According to MS0, ScCo4Sn2Ge4 (I-42m, No. 121) (remark: doubtful: it includes the strain energy of another functional's geometry) has a formation energy from the elements of -0.32 eV atom⁻¹.
According to DFT (PBEsol), germanium substituting for gallium (next to 2 As and 2 P) in Ga3Al2P2As3 (C2, No. 5) (16.7% Ge-doped) has a calculated largest energy gap near the Fermi level of 0.985 eV and a calculated HOMO-LUMO energy gap ΔE_HL of 0.000 eV.
At the DFT (PBEsol) level, MgYAl4 (Immm, No. 71) shows a density of electronic states g(E) within roughly 0.2 eV on either side of the Fermi level of 0.368 states/eV per atom, a G_VRH of 50.46 GPa, a Young's modulus (Voigt–Reuss–Hill average) of 121.5 GPa, a VRH Poisson's ratio of 0.204, a longitudinal acoustic velocity (polycrystalline average) of 6.568 km/s and a transverse sound velocity v_t of the polycrystalline aggregate of 4.006 km/s.
At the hybrid DFT (HSE06) level, a (110) film of Ti4MnIr (about 8 Å thick, with Cu for the outermost Ir) shows a work function Φ of 4.18 eV.